At the PET-MAD-S 1.6+D3(BJ) (machine-learned potential) level, wurtzite aluminum antimonide (-2.25% biaxial (10-10) strain at constant perpendicular cell length) shows a frequency of the lowest Γ-point optical mode (negative values denote imaginary frequencies) of 42.41 cm⁻¹.
According to MACE-MPA-0 (machine-learned potential), Ga2Al3BN6 [P3m1] has a frequency of the lowest Γ-point optical mode (negative values denote imaginary frequencies) of 78.83 cm⁻¹.